Task: estimate the scalar-relativistic r2SCAN result for a free pair of neutral argon and strontium atoms (lowest state identified, spin-unrestricted SCF).
Answer: twice the total spin projection (2S_z) at 3.25 Å 0.00, twice the total spin projection (2S_z) at 3.5 Å 0.00, twice the total spin projection (2S_z) at 3.75 Å 0.00 and twice the total spin projection (2S_z) at 4 Å 0.00